crystal	system	theory	remark	result
bare Cu(111)	reaction Ru(tmm)(CO)3 → Ru(CO)3* + tmm* (Ru(tmm)(CO)3 = tricarbonyl(trimethylenemethane)ruthenium) at a full inhibitor layer of butyltrihydroxysilane (bound by Si(nBu)(OH)3 → SiC4H11O3* + ½ H2; 5.4 per nm²), 1.48 nm² cell, gas at 10 Pa	transition-state theory on rev-vdW-DF2//r2SCAN+rVV10	not checked against measurements; a surface atom is drawn up, over an unknown barrier; from a constrained structure, not a true saddle; its electronic state is in doubt; the reference layer relaxed to a lower form; with estimated vibrations	log k (base 10, k in s⁻¹) for the surface reaction from the adsorbed state at 250 °C -25.1
SiOCH, modeled as methylated amorphous SiO2 with 2.8 Si-CH3 and 1.4 OH per nm²	reaction OH* + PhPO3H2 → C6H6O3P* + H2O (PhPO3H2 = phenylphosphonic acid), A = 1.45 nm², P = 10 Pa	transition-state theory on HSE06-D3(BJ)//r2SCAN+rVV10	r2SCAN+rVV10 missed its lab check on sticking probabilities; a higher saddle may lie on the way; one patch of a glass that a learned potential made; the slab may have a lower form	log10 of net reaction events per site per second at 150 °C, disregarding competing reactions -0.5; log10 of net reaction events per site per second at 250 °C, disregarding competing reactions 1.0; log10 of net reaction events per site per second at 350 °C, disregarding competing reactions 0.4; log10 of net reaction events per site per second at 450 °C, disregarding competing reactions 0.0